{"formula": "Sc0.75Mo0.25N", "sg": "Fm-3m", "case": "chemically disordered alloy", "xc": "r²SCAN", "formation energy from the elements [eV/atom]": -1.76}
{"formula": "Na3SbO3", "sg": "I-43m", "case": "Sn incorporated on the Sb sublattice", "xc": "r2SCAN with HSE06 band edges", "remark": "further charges may be stable", "number of unpaired electrons (q = 0)": 1, "number of unpaired electrons (q = -1)": 0.00}
{"formula": "silver gallium aluminum selenide Ag3Ga2AlSe6", "sg": "I-4", "case": "(105)-oriented surface, top layer GaSe, then Se, GaSe, Ag, Se, Ag and GaSe, from the bulk band edges", "xc": "r²SCAN", "ionization potential [eV]": 5.76}
{"formula": "La2AgP2O", "sg": "C2/m", "case": "H interstitial, under the most favorable growth conditions for the defect", "xc": "r2SCAN with HSE06 band edges", "ΔE_f(q = +1) with the Fermi energy at the VBM [eV]": 1.29, "ΔE_f(q = -1) with the Fermi energy at the VBM [eV]": 1.78}
{"formula": "magnesium cadmium telluride MgCd3Te4", "sg": "Amm2", "case": "Cr incorporated on the Mg sublattice", "xc": "r2SCAN+rVV10 with HSE06 band edges", "PL FWHM (300 K, hole capture, initial charge -1) [eV]": 0.23}
{"formula": "Sm-Au-Bi compound Sm3Au3Bi4", "sg": "I-43d", "case": "Bi-site vacancy", "xc": "r2SCAN+rVV10 with HSE06 band edges", "no-phonon line energy for hole trapping by the defect in charge state 0 [eV]": 0.49, "relaxation energy for hole capture in charge state 0 [eV]": 0.04, "vertical emission energy for radiative hole capture by the 0 state [eV]": 0.45, "PL FWHM (300 K, hole capture, initial charge 0) [eV]": 0.11}
{"formula": "Ag2SnSeS2", "sg": "Cmc21", "case": "N on S's site, in the growth that favours it most", "xc": "r2SCAN+rVV10 with HSE06 band edges", "ΔE_f(q = +2) with the Fermi energy at the VBM [eV]": 3.77, "ΔE_f(q = +1) with the Fermi energy at the VBM [eV]": 3.42, "ΔE_f(q = 0) with the Fermi energy at the VBM [eV]": 3.57, "ΔE_f(q = -1) with the Fermi energy at the VBM [eV]": 4.33}
{"formula": "calcium magnesium oxide Ca3MgO4", "sg": "Cmmm", "case": "F incorporated on the O sublattice, 4i site at (0, 0.26, 0), under the growth conditions most favorable for the defect", "xc": "r2SCAN with HSE06 band edges", "remark": "further charges may be stable", "ΔE_f(q = +1) with the Fermi energy at the VBM [eV]": -3.67, "ΔE_f(q = -1) with the Fermi energy at the VBM [eV]": 7.98}
{"formula": "barium yttrium iron oxide Ba2YFe3O8", "sg": "P4/mmm", "case": "(102)-oriented surface, top layer half a plane of FeO, then Ba", "xc": "r2SCAN+U", "outward relaxation of surface Fe atoms relative to the slab center [Å]": -0.07, "outward relaxation of surface O atoms relative to the slab center [Å]": 1.08}
{"formula": "Bi2TeO6", "sg": "Cmce", "case": "(110)-oriented surface, top layer half a plane of TeO2, then O, from the bulk band edges", "xc": "HSE06", "conduction band minimum below the vacuum level [eV]": 4.62}
{"formula": "Ti-Mo-Ir compound Ti8Mo2Ir", "sg": "C2/m", "case": "neutral Ti-site vacancy, Wyckoff position 4i (0.36, 0, 0.77), Ti-rich limit", "xc": "r²SCAN", "E_f (unrelaxed) [eV]": 2.17, "change in total magnetization [μB]": 0.0}
{"formula": "cubic BaOsO3", "case": "(100)-oriented surface, top layer BaO, then OsO2", "xc": "r²SCAN", "workfunction [eV]": 1.11}
{"formula": "niobium manganese germanide NbMnGe", "sg": "P-62m", "case": "(0001)-oriented surface, top layer Mn3Ge2, then Nb3Ge", "xc": "r²SCAN", "workfunction [eV]": 4.19}
{"formula": "β-CaP2O6", "case": "(011)-oriented surface, top layer O, then O (out of CaO), Ca, Ca (out of CaO), PO3, 2 O, P and 3 O, from the bulk band edges", "xc": "HSE06", "ionization potential [eV]": 8.82}
{"formula": "TiGeO4", "sg": "Cmmm", "case": "Cl incorporated on the O sublattice, Wyckoff position 4h (0.2, 0, 0.5)", "xc": "r2SCAN with HSE06 band edges", "remark": "further charges may be stable", "number of unpaired electrons (q = +1)": 0.00, "number of unpaired electrons (q = 0)": 1}
{"formula": "potassium phosphide KP", "sg": "P212121", "case": "(001)-oriented surface, top layer K, then P, from the bulk band edges", "xc": "r2SCAN+rVV10", "remark": "The ionisation energy lies outside the usual range, so it may be wrong", "ionization potential [eV]": 1.63}
{"formula": "uranium iron silicide UFeSi", "sg": "Pnma", "case": "(001)-oriented surface, top layer U, then Si", "xc": "r²SCAN", "site-projected magnetic moment of the outermost U atoms [μB]": 1.94, "site-projected magnetic moment of the outermost Fe atoms [μB]": 0.94}
{"formula": "double perovskite Sr2NdBiO6", "case": "(001)-oriented surface, top layer 2 O, then NdBi, from the bulk band edges", "xc": "r²SCAN", "remark": "4f levels left out", "ionization potential [eV]": 5.68}
{"formula": "HP2-SiS2", "sg": "P21/c", "case": "(111)-oriented surface, top layer S, then Si and 4 S, from the bulk band edges", "xc": "r²SCAN", "conduction band minimum below the vacuum level [eV]": 3.77}
{"formula": "magnesium palladium platinum oxide MgPd2PtO6", "sg": "Cmmm", "case": "Co incorporated on the Mg sublattice, assuming phase equilibrium with the bulk decomposition products", "xc": "r2SCAN with HSE06 band edges", "ΔE_f(q = 0) with the Fermi energy at the VBM [eV]": 1.01}
{"formula": "Ba-Sr-Pt-Zn compound BaSrPtZn", "sg": "R3m", "case": "(0001)-oriented surface, top layer Ba, then PtZn and, on the other side, top layer Sr, then PtZn", "xc": "r2SCAN+rVV10", "avg. surface energy γ_s [J m⁻²]": 0.32, "cleavage energy [meV Å⁻²]": 40.0, "mean tensile surface stress averaged over in-plane directions [N/m]": -0.1}
{"formula": "YSc3(BO3)4", "sg": "R32", "case": "(11-23)-oriented surface, top layer O, then 2 O and B, from the bulk band edges", "xc": "r²SCAN", "conduction band minimum below the vacuum level [eV]": 1.93}
{"formula": "Zn0.255Cd0.745S", "sg": "F-43m", "case": "chemically disordered alloy", "xc": "HSE06", "calculated band gap [eV]": 2.32}
{"formula": "cadmium zinc telluride Cd3ZnTe4", "sg": "I-42m", "case": "(001)-oriented surface, top layer half a plane of Cd, then 2 Te, from the bulk band edges", "xc": "HSE06", "ionization potential [eV]": 5.47}
{"formula": "alpha-quartz SiO2", "case": "B incorporated on the Si sublattice", "xc": "r2SCAN with HSE06 band edges", "remark": "further charges may be stable", "FWHM at 300 K of the luminescence from electron capture by a centre of charge 0 [eV]": 0.95}
{"formula": "mercury vanadium oxide HgVO3", "sg": "P-1", "xc": "r2SCAN+rVV10", "bulk layer spacing d [Å]": 4.01, "shortest interlayer contact distance d_min [Å]": 2.72}
{"formula": "GeS2", "sg": "P42/nmc", "case": "Al incorporated on the Ge sublattice", "xc": "r2SCAN+rVV10 with HSE06 band edges", "remark": "further charges may be stable", "E(0/−) - E_VBM [eV]": 0.78, "E_CBM - E(0/−) [eV]": 1.48}
{"formula": "CaYCuS3", "sg": "Cmcm", "case": "(010) surface, ending in Ca over 2 S", "xc": "r²SCAN", "energy of occupied surface states above the valence band maximum [eV]": 0.29, "surface LUMO depth below the bulk conduction band minimum [eV]": 0.13, "mean tensile surface stress (τ_11 + τ_22)/2 [N/m]": -0.9}
{"formula": "wurtzite AlN", "case": "complex formed by Ge incorporated on the Al sublattice and the H interstitial", "xc": "HSE06", "E_b for E_F at the VBM (positive if bound) [eV]": -0.51, "E_b for E_F at midgap (positive if bound) [eV]": -0.30, "E_b for E_F at the CBM (positive if bound) [eV]": -0.11, "E_b for neutral pair from neutral constituents (positive if bound) [eV]": 3.41}
{"formula": "CdSbS2Br", "sg": "C2/m", "case": "(100)-oriented surface, top layer Sb, then S, from the bulk band edges", "xc": "HSE06", "ionization potential [eV]": 5.88}
{"formula": "KAu(IO3)4", "sg": "C2", "case": "(100)-oriented surface, top layer half a plane of O, then half a plane of O and I", "xc": "r²SCAN", "surface energy per unit area [J m⁻²]": 0.36}
{"formula": "TlGdSe2", "sg": "R-3m", "case": "Gd and Tl on each other's sites, charge: 0", "xc": "r2SCAN+rVV10", "total energy change on exchanging the positions of two nearby atoms [eV]": 1.89}